Simulation summary

According to RPBE, tin at the coincidence-lattice interface between Ru(0001) and the Ta-terminated (0001) face of WC-type TaN (one solute atom per 1.01 nm², matched at 16:13 surface cells, rotated by 13.9°, TaN strained by 2.2% and 2.2%) (remark: the same calculation in r2SCAN missed its lab check; an idealized interface, with no sites tried inside the TaN; the conductor would break within itself first) has a Rice-Wang change in cleavage work per impurity atom (negative when embrittling), impurity left on the Ru side of the cleaved interface of -1.95 eV.
At the HSE06-D3//r²SCAN+rVV10 level, BF3 adsorbate on a hydroxylated monoclinic HfO2(001) surface with a bridging OH coverage of 7.6 per nm² (coverage 0.95 per nm², intact) (remark: not checked against measurements) shows an E_slab+ads − E_slab − E_ads,free of -1.81 eV.
At the r²SCAN+rVV10 level, GaN in the flat-layer P6_3/mmc-type hexagonal structure (planarity imposed), with Ca on 8.33% and Hf on 8.33% of cation sites (clamped to the wurtzite phase's (0001) plane at 0% biaxial strain, one quasi-random Ga40Ca4Hf4N48 cell) shows an average Bader charge per Ga atom of 1.68 e, an average Bader charge per Ca atom of 1.40 e, an average Bader charge per Hf atom of 2.37 e and an average Bader charge per N atom of -1.71 e.
At the HSE06 on r²SCAN geometries level, a Zn atom (with a share of the trapped electrons; neighbours O at 1.97, 2.09 and 2.10 Å; nearest metal Zn at 2.43 Å; 1.48 Å from the defect) at an O vacancy with one H 2.6 Å away (charge -1; as H on metal; the missing O was bonded to 4 Zn; the metals nearest to the vacant site are Zn at 1.5 Å, Zn at 1.6 Å, Zn at 1.8 Å, Zn at 2.1 Å and Zn at 3.5 Å) in amorphous gallium zinc oxide with an atomic Ga:Zn ratio of 1:2 (remark: such values missed their lab check; a learned potential made the glass; metals trap two of the electrons, and in HSE06 such forms are almost never as stable as charge +1; the sign means little, as η is near 1) shows a QCC C_Q for Zn-67 of -18.2 MHz and an asymmetry parameter η of the electric field gradient tensor of 0.93.
At the TASK on r²SCAN geometries level, BP (F-43m) with a substitutional selenium concentration of 1.3×10²¹ cm⁻³ (3.12% of the phosphorus sublattice) (periodic array of neutral dopants, at the undoped r2SCAN lattice, no spin-orbit coupling) (remark: not checked against measurements) shows a free-electron-to-donor ratio n/ND of 1.
At the DD-RSH-CAM level, iron in an interstitial position (Fe_i) in polar orthorhombic O2Zr (remark: a lower state may be missing; a charge may not be stable; a further charge may be stable; the carriers may be the host's own; this method missed its lab check) shows a highest thermodynamically stable charge state of 5 e.
According to DD-RSH-CAM, a platinum substitutional on aluminum (Pt_Al) in ordered Ga0.875Al0.125As (F-43m, cubic) (an ordered alloy) (remark: spin-orbit coupling matters here, and is left out; less sure for a partly filled d or f shell) has a charge-state transition level (+/0) referenced to the VBM of 0.34 eV, a charge-state transition level (+/0) under the CBM of 1.37 eV, a charge-state transition level (0/-) referenced to the VBM of 0.77 eV, a charge-state transition level (0/-) under the CBM of 0.94 eV, a charge-state transition level (-/2-) referenced to the VBM of 1.33 eV and a charge-state transition level (-/2-) under the CBM of 0.38 eV.
At the harmonic transition-state theory on rev-vdW-DF2 level, CH3CH2OH* → CH3CHOH* + H* on Ru(0001) already carrying 9.8 × 10¹⁴ CO/cm² (1.02 nm² cell) (remark: this method missed its lab check on clean surfaces' barriers; the barrier may be too high, as the path starts above the reactants' lowest state) shows a decadic logarithm of the forward rate coefficient in s⁻¹ at 200 °C of 0.0, a decadic logarithm of the forward rate coefficient in s⁻¹ at 300 °C of 2.2 and a decadic logarithm of the forward rate coefficient in s⁻¹ at 400 °C of 3.8.